{"compound": "MgO", "space_group": "Fm-3m", "system": "Tc on Mg's site, net spin 2 μB at charge +3 and 3 μB at charge +2", "method": "r2SCAN", "remark": "one charge would lose its carrier to a band; such barriers missed their lab check, and real ones can be far lower", "classical barrier for hole capture at charge state +2 (configuration-coordinate diagram) [eV]": 0.48}